Simulation summary

According to derived from AMSET without the carriers' screening of phonons (r²SCAN's bands fitted to HSE06's, with spin-orbit coupling), and from the phonons' Boltzmann equation (r²SCAN), Ag2PdO2 (Immm) has a p-type zT_max at 600 K with κ_lat extrapolated from 300 K of 0.292.